{"formula": "perovskite-structured KTaO3", "case": "pseudomorphic (111) layer, biaxial strain ε_∥ = +2%, sp. gr. Cm", "xc": "DFT-PBEsol", "remark": "not checked against measurements", "elastic strain energy relative to the stress-free state [meV per formula unit]": 53.4, "in-plane stress (σ_xx + σ_yy)/2 (tensile positive) [GPa]": 6.4}
{"formula": "perovskite-structured GdScO3", "case": "P21/c phase, (111) film, biaxial strain of +2%", "xc": "DFT-PBEsol", "remark": "not checked against measurements", "elastic strain energy relative to the stress-free state [meV per formula unit]": 28.9, "in-plane stress (σ_xx + σ_yy)/2 (tensile positive) [GPa]": 3.0}